Compound; Space group; Method; Result; measured
tetragonal CsReO4; I41/a, tetragonal; r2SCAN meta-GGA; "density 4.95 g/cm³; cohesive energy 5.32 eV/atom"; CsReO4 (orthorhombic H0_4, Pnma): density 4.99 g/cm³
KCuHfSe3; P21/m, monoclinic; r2SCAN+rVV10; "density 5.90 g/cm³; energy above competing phases -26 meV/atom; cohesive energy 4.60 eV/atom"; -
Rb2SiSeS2; C2/m; r2SCAN+rVV10; "density 3.10 g/cm³; cohesive energy 3.82 eV/atom"; -
ZnBe2N2; P42/nmc, tetragonal; HSE06 hybrid DFT; "calculated least direct gap 4.24 eV; density 4.41 g/cm³; energy above competing phases 20 meV/atom"; -
CsLaTe2; R-3m, rhombohedral; DFT (PBE); "density 4.96 g/cm³; cohesive energy 3.95 eV/atom"; -
CoFe2TcO6; R3, rhombohedral; r2SCAN+U; energy above competing phases 22 meV/atom; -
Co2TiO4; P4122; r2SCAN+U+rVV10; volume 10.8 Å³/atom; -
Hg4CdO5; Imm2; HSE06+D3; volume 15.3 Å³/atom; -
RbPbO(BO3); Pnma, orthorhombic; r2SCAN meta-GGA; net moment 0.00 μB/atom; -
Rb2ScF5; P4/mmm, tetragonal; r2SCAN meta-GGA; net moment 0.00 μB/atom; -
NiPd6Zn2Tl; P4/nmm, tetragonal; r2SCAN meta-GGA; net moment 0.00 μB/atom; -
K2TiO3; Cmcm, orthorhombic; DFT (PBE); "density 2.94 g/cm³; energy above competing phases 12 meV/atom; cohesive energy 5.16 eV/atom"; density 3.1 g/cm³ (orthorhombic, 298 K)